Calculated properties

## substitutional Nb on the Ti site in amorphous TiSi, mean over sites
PBEsol on r2SCAN geometries results
remark: not checked against measurements; a learned potential made the glass
substitution energy relative to bulk Nb and bulk Ti: 0.31 eV

## monoclinic hafnium oxide, complex formed by strontium replacing hafnium and tantalum replacing hafnium (Sr(Hf)–Ta(Hf)), charge 0, spin 1/2, about C1 symmetry, nucleus: Hf with 7 O at 2.02 to 2.46 Å, 2.03 Å from the atom with the most spin
PBEsol on HSE06 geometries results
net spin within the atom's Voronoi cell: -0.010 electrons

## Si(111), with one F on each top Si atom, after adsorbing 5.2 F per nm², removal of one surface atom as SiF3(g), 1.15 nm² cell
RPBE//r2SCAN+rVV10 results
remark: not checked against measurements; a rebuilt layer, which a real surface needn't reach; an upper bound
lowest removal energy found among the sites, with any ligands supplied by the surface: 2.56 eV

## IrH(CO)3 + CH3OH → IrH2(CH3O)(CO)3 (gas phase, oxidative addition)
CCSD(T)//ωB97X-D3(BJ) results
remark: the same calculation in ωB97M-V missed its lab check on activation energies; its basis overbinds saddles with such heavy atoms, so the barrier is probably too low
activation enthalpy at 298 K relative to the separated reactants on the singlet surface: 120.7 kJ/mol

## ligand-exchange pathway from HfH3I + BH3 to HfH4 + BH2I in the gas phase
collision-limit rate theory on ωB97M-V//ωB97X-D3(BJ) results
remark: not checked against measurements; no saddle was found, and the real rate may be far lower; the pair may be trapped as a complex
upper bound on log10 k_HPL at 100 °C (k in cm³/molecule/s): -27.6
upper bound on log10 k_HPL at 200 °C (k in cm³/molecule/s): -23.8
upper bound on log10 k_HPL at 300 °C (k in cm³/molecule/s): -21.3
upper bound on log10 k_HPL at 400 °C (k in cm³/molecule/s): -19.5

## inward transport of hydrogen atoms at the (100)-oriented molybdenum surface, the most weakly bound atom of an adsorbed layer of 10.1 H atoms/nm² (8 per cell), with the others left on the surface, from its most stable site on the surface to that up to 2.15 Å deep, no tunneling
RPBE + harmonic transition-state theory on rescaled rev-vdW-DF2 geometries and vibrations results
remark: not checked against measurements; the saddle leads to a state with another adatom moved
log₁₀[k(200 °C)/s⁻¹]: 3.6
log₁₀[k(300 °C)/s⁻¹]: 5.3
log₁₀[k(400 °C)/s⁻¹]: 6.5

## unpassivated CaO(100) surface, reaction Ca* + 2 CH3OH(g) → Ca vacancy holding 2 H + Ca(OCH3)2(g) at a top Ca atom (originally bonded to 5 O), 1.37 nm² cell
ωB97M-V//r2SCAN+rVV10 results
remark: r2SCAN+rVV10 missed its lab check on which materials etch
ΔE_rxn per atom removed (overall reaction): 2.08 eV

## amorphous phase of In-Ga-Zn-O with 3:2:1 cation stoichiometry, Ga atom (bonded to 5 O; to 4 O without the defect; 2.36 Å from the defect) at interstitial H (charge -1; as a hydroxyl; nearest metals Ga at 2.4 Å, Ga at 2.5 Å, Zn at 2.5 Å, In at 2.7 Å and In at 2.7 Å)
DFT (r2SCAN) results
remark: not checked against measurements; a learned potential made the glass; it may ionize in a larger cell; metals trap two of the electrons, and in HSE06 such forms are almost never as stable as charge +1; without the cell's charged background, about 0.2 eV higher per unit of positive charge; with the core hole its sign may differ
initial-state chemical shift of the Ga 1s binding energy from its mean in the defect-free film: 0.25 eV
initial-state contribution to the Ga 1s binding energy shift, referenced to the same atom with no defect present: -0.05 eV

## SiO2 on the polar faces of GaN, added F atom (bonded to 1 Ga at 1.77 Å; 1.0 Å into the amorphous SiO2 from the interface at the Ga face (0001) of GaN) at an O vacancy with added 2 F (charge 0; 0.9 Å into the amorphous SiO2 from the interface at the Ga face (0001) of GaN) in a stack
PBEsol ΔSCF on HSE06 geometries results
remark: atoms' shifts narrowly missed their lab check; one small model of the interface
F 1s BE referenced to the GaN VBM (calibrated to a single experimental peak): 682.45 eV

## gaseous WOCl4(SMe2), name: tetrachloro(dimethyl sulfide)oxotungsten
G0W0@ωB97X-D3(BJ)//ωB97X-D3(BJ) results
remark: not checked against measurements
IE of occupied level 1, numbered from the top with degenerate levels merged: 10.0 eV
IE of occupied level 2, numbered from the top with degenerate levels merged: 10.7 eV
IE of occupied level 3, numbered from the top with degenerate levels merged: 11.4 eV
IE of occupied level 4, numbered from the top with degenerate levels merged: 11.5 eV
IE of occupied level 5, numbered from the top with degenerate levels merged: 11.6 eV
IE of occupied level 6, numbered from the top with degenerate levels merged: 11.9 eV

## β-Si3N4(0001) slab with 6.0 OH and 6.0 NH surface sites per nm², reaction O-H* + WF6 → O-WF5* + HF (first ligand exchange), 1.50 nm² cell
HSE06-D3(BJ)//r2SCAN+rVV10 results
remark: r2SCAN+rVV10 missed its lab check on barriers; a lower path may exist
transition-state energy relative to the separated reactants: 0.60 eV
ΔE‡_rev (adsorbed products → TS): 0.94 eV

## monolayer boron phosphide on a polar monolayer of CuInP2Se6, 2×2 on 1×1 cells, the polar layer strained to fit, the polar layer's dipole towards boron phosphide, which lies on its side with the Cu
r2SCAN+rVV10 results
remark: not checked against measurements
valence band offset (boron phosphide's edge minus the polar layer's): 0.207 eV
valence band edge of boron phosphide relative to the vacuum below the polar layer: -5.776 eV
conduction band offset (boron phosphide's edge minus the polar layer's): -0.180 eV
conduction band edge of boron phosphide relative to the vacuum below the polar layer: -4.732 eV

## α-cristobalite SiO2(101) slab bearing 4.9 single silanols (≡Si-OH) per square nanometer of surface, band of the Si-O stretch of OH bonded to Ru and Si (one mode per cell) at the reacting site after the step O-Ru(C5H5)(CO)2* + H2O → O-Ru(OH)(CO)2* + CpH (earlier: RuCpEt(CO)2 binds at O-H and loses Et as C2H6), 1.6 nm² cell
rev-vdW-DF2 results
remark: the product may have lower forms
average length of the stretching bonds: 1.690 Å

## tungsten disilicide (I4/mmm, No. 139), iridium replacing silicon (Ir(Si))
RPBE on r2SCAN geometries results
remark: not checked against measurements; may not be converged with the cell's size
solution energy of Ir relative to bulk Ir and bulk Si: 2.38 eV

## product complex of the gas-phase protolysis MoHCp(CO)3 + CH3OH → MoH(CH3O)(CO)3 + CpH, singlet
ωB97X-D3(BJ) results
molar entropy at 298 K and 1 bar referenced to the isolated reactants: -166.8 J/(mol K)
total Hirshfeld charge of the reactant 1 fragment: 0.30 e

## amorphous phase of In-Ga-Zn-O with 1:1:4 cation stoichiometry, Zn atom (bonded to 4 O; 3.47 Å from the defect) at an O vacancy with one H 4.2 Å away (charge -1; as H on metal; the missing O was bonded to 1 In and 3 Zn; the metals nearest to the vacant site are Ga at 1.5 Å, In at 1.8 Å, Zn at 2.5 Å, Zn at 2.6 Å and Zn at 3.3 Å)
DFT (r2SCAN) results
remark: not checked against measurements; a learned potential made the glass; metals trap two of the electrons, and in HSE06 such forms are almost never as stable as charge +1; without the cell's charged background, about 0.2 eV higher per unit of positive charge; with the core hole its sign may differ
initial-state chemical shift of the Zn 1s binding energy from its mean in the defect-free film: 0.02 eV
initial-state contribution to the Zn 1s binding energy shift, referenced to the same atom with no defect present: 0.05 eV

## monoclinic zirconia, yttrium replacing zirconium (Y(Zr)), net spin 1 μB at charge 0 and 0 μB at charge -1
hybrid DFT (HSE06) results
remark: the same atoms are lower as another defect; from an extrapolated curve; such values missed their lab check
reorganization energy in charge state 0, from the optimized geometry of charge state -1: 1.02 eV
S (q = 0, from the q = -1 geometry): 27

## gas-phase ion-pair formation e⁻ + SnH2(NMe2)2 → SnH2(NMe2)⁻ + NMe2⁺ (rearranged) + e⁻
ωB97M-V//ωB97X-D3(BJ) results
remark: not checked against measurements
0 K thermochemical threshold energy: 6.33 eV

## ordered Hf0.5Zr0.5O2 (Pc, No. 7), germanium replacing hafnium (Ge(Hf)), net spin 0 μB at charge 0 and 1 μB at charge -1
DD-r2SCAN results
remark: one charge is never the lowest (negative U)
configuration-coordinate difference ΔQ between the q = 0 and q = -1 equilibrium geometries: 4.89 amu^½ Å
largest single-atom relaxation between charge states 0 and -1: 0.66 Å

## bare, unpassivated (110) GaAs, surface Ga atom (bonded to 3 As, and to N of the adsorbate; 0.3 Å below the adsorbate-free surface's top heavy atom; one of 2 alike) beside intact adsorbed Ti(NMe2)4, coverage 0.74 per nm²
PBEsol ΔSCF on r2SCAN+rVV10 geometries results
remark: its lab check passed, but had no case like this
E_B(Ga 2p3/2) − E_B(substrate Ga 2p3/2): -0.09 eV

## gaseous PbC9H25NOSi2, the monomer of Pb2(hmds)2(OiPr)2, from the crystal with space group P-1, 1 formula unit per primitive cell
rev-vdW-DF2 results
total dipole moment μ_tot: 2.70 D
lowest harmonic wavenumber: 12 cm^-1

## P42/nmc tetragonal HfO2, Ca on 6.25% of cation sites, compensating O vacancies on 3.12% of O sites, clamped to the polar phase's (001) plane at -2% biaxial strain, in its own lowest orientation, one quasi-random Hf30Ca2O62 cell
HSE06 on r2SCAN+rVV10 geometries results
remark: not checked against measurements; the tetragonal cell is distorted, and is tetragonal only on average
theoretical band-gap energy (counting any defect levels): 5.72 eV

## amorphous HfO2 with one added Zn atom, mean over cells' lowest sites
DD-PBE0 on r2SCAN geometries results
remark: not checked against measurements; a learned potential made the glass; a charge between them is left out, as it didn't stay on the guest
charge-state transition level (2+/0) referenced to the VBM: 4.30 eV

## (100) surface of Si0.5Ge0.5 in the 2×1 reconstruction with one Cl at each end of every dimer, etch step (*Ge)GeCl3 + H(g) → *Ge• + GeHCl3(g) (H• breaking the last Ge-Ge back bond; once the site has reacted with 2 Cl2), at a site with one Ge that starts bonded to Cl at 2.17, Cl at 2.17, Cl at 2.19 and Ge at 2.57 Å, whose 2.57 Å bond breaks, 1.22 nm² cell
HSE06-D3(BJ)//r2SCAN+rVV10 results
remark: this method missed its lab check on barriers; a lower path may exist; includes the strain of a crowded layer; may include the relief of strain in an etched pit; one random arrangement of the alloy; semilocal DFT tends to lower or remove radicals' barriers
ΔE‡_rev (adsorbed products → TS): 3.47 eV